With the study of adsorption in HSE06 (starting from r²SCAN's structures), we obtain for the (310) surface of YRhWO6 (Pna21) an adsorption energy of H2O by HSE06 of -1.52 eV, an adsorption energy of NH3 by HSE06 of -2.10 eV and an adsorption energy of H2O less that of NH3 by HSE06 of 0.58 eV.

With a search for hops corrected in HSE06 (with a learned potential, which alone relaxed some or all structures), we obtain for Al2TeO6 (P-31m, No. 162) (ion: O, by: vacancy, directions: 1) (remark: here with no correction for the supercell's size) a migration barrier for O by vacancies along the easiest path, by HSE06 of 2.06 eV.

With r2SCAN meta-GGA, we obtain for the (110) surface of Er2Pt9Ga3 (Cmcm) an adsorption energy of whole CO2 in r2SCAN of -0.84 eV.

With r2SCAN meta-GGA, we obtain for KBa3MgTa3N8 (P21/c, No. 14) a theoretical least direct gap of 2.72 eV.

Calculations on ZnAlAsS (Pmn21, No. 31) with r2SCAN meta-GGA yield a shear modulus of 39 GPa and a Young's modulus of 100 GPa.

Calculations on ScGe5 (Cmcm, No. 63) (spin-restricted) with r2SCAN meta-GGA yield a formation energy of -0.1 eV/atom.

With r2SCAN meta-GGA, we obtain for Na2Si6O13 (C2/c, No. 15) a shear modulus of 36 GPa and a Young's modulus of 86 GPa.

With r2SCAN meta-GGA, we obtain for Sc5Ir4Si10 (P4/mbm, No. 127) a shear modulus of 65 GPa and a Young's modulus of 170 GPa.